Calculated properties

Calculations on Si at the Σ3 (112)[1-10] symmetric tilt grain boundary in fcc Ir (substituting for Ir, 1.38 solute atoms per nm²) with DFT-r2SCAN yield a shortest Si-Ir distance of 2.53 Å, a Bader charge of the Si solute of 1.07 e and an expansion normal to the boundary, relative to the clean one of -0.03 Å.